First-principles data

Within r2SCAN meta-GGA, V<sub>O</sub><sup>0</sup> in Ba<sub>2</sub>Zr<sub>2</sub>O<sub>5</sub> (P4/mmm, no. 123) (O-rich chemical potentials) is found to have a formation energy of 6.28 eV. Within r²SCAN+U, V<sub>O</sub><sup>0</sup> in Na<sub>2</sub>FeAlO<sub>4</sub> (I-4, no. 82) (O-rich chemical potentials) is found to have a formation energy of 5.95 eV. Within r²SCAN+rVV10, V<sub>Hg</sub><sup>0</sup> in BaHgO<sub>2</sub> (P6<sub>3</sub>/mcm, no. 193) (Hg-rich chemical potentials) is found to have a formation energy of 2.84 eV. Within r2SCAN meta-GGA, Vac<sub>O</sub><sup>0</sup> in SnV<sub>2</sub>O<sub>7</sub> (P2<sub>1</sub>, no. 4) (O-rich chemical potentials) is found to have a formation energy of 4.08 eV.